Calculated properties

| crystal | symmetry | system | functional | remark | result |
|---|---|---|---|---|---|
| TiSnPtS<sub>6</sub> | P3m1 | - | r2SCAN+rVV10 | - | cell volume per atom 20.5 Å³ per atom |
| GdCuOSe | P4/nmm | - | SevenNet-0 (machine-learned potential) | - | C44 14.36 GPa; Voigt-Reuss-Hill Poisson ratio ν<sub>VRH</sub> 0.358; speed of sound (longitudinal, polycrystalline) 3.920 km s⁻¹; isotropic aggregate V<sub>S</sub> 1.841 km s⁻¹; θ<sub>D</sub> from elastic constants 240.0 K |
| MgSn2CdTe4 | P2/m | - | WC | - | cell volume per atom 29.2 Å³ per atom |
| MoRh<sub>2</sub>Al<sub>3</sub> | P4/mmm | - | DFT (PBEsol) | - | mean density of states in a window of roughly ±0.2 eV centred on E<sub>F</sub> 0.659 states/eV per atom; spin polarization near the Fermi level 8.40 %; largest on-site spin moment 0.276 μB |
| MoP | P-6m2 | under +3.6% shear between [11-20] and [0001] | v2-sregTM | - | mean density of states in a window of roughly ±0.2 eV centred on E<sub>F</sub> 0.400 states/eV per atom; mean Fermi velocity ⟨v<sub>F</sub>⟩ 6.030 10⁵ m/s |
| Pd<sub>2</sub>PtB<sub>2</sub> | C2 | - | PET-OMat-S (machine-learned potential) | - | cell volume per atom 12.2 Å³ per atom |
| Ga<sub>2</sub>S<sub>2</sub>ClI | Pmm2 | in the unit cell of Cr<sub>2</sub>S<sub>2</sub>ClI | r2SCAN+rVV10 | - | calculated lowest direct band-gap energy E<sub>dir</sub> 1.204 eV |
| Sr<sub>3</sub>N<sub>2</sub> | P-3m1 | - | SOGGA | - | cell volume per atom 24.2 Å³ per atom |
| ZrPt<sub>2</sub>Ni | I4/mmm | - | DFT (r2SCAN) | - | formation energy per atom -0.88 eV per atom |
| Mo<sub>2</sub>Re<sub>2</sub>S<sub>7</sub>Se | P3m1 | under 1.5 GPa | DFT (LDA) | - | mean density of states in a window of roughly ±0.4 eV centred on E<sub>F</sub> 0.521 states/eV per atom |
| CeIrCoSi<sub>2</sub> | F222 | - | MACE-MPA-0 (machine-learned potential) | - | formation energy per atom -0.91 eV per atom |
| Mn2RuInN | #123 | - | SCAN | doubtful | cell volume per atom 13.3 Å³ per atom |
| fcc Ir | Fm-3m | +4.5% shear strain between [110] and [001] | PET-OMat-S (machine-learned potential) | - | strain energy per atom 23.15 meV atom⁻¹; σ<sub>shear</sub> 11.39 GPa |
| SrLi<sub>2</sub>Se<sub>2</sub> | I4<sub>1</sub>/amd | - | GW (G₀W₀@r2SCAN) | - | calculated electronic band gap 4.05 eV |
| Sc<sub>4</sub>CGa<sub>2</sub> | I4/mmm | - | DFT (r2SCAN) | - | cell volume per atom 19.3 Å³ per atom |
| Nb<sub>5</sub>Ir | C2/m | - | hybrid DFT (HSE06) | - | formation energy per atom -0.33 eV per atom |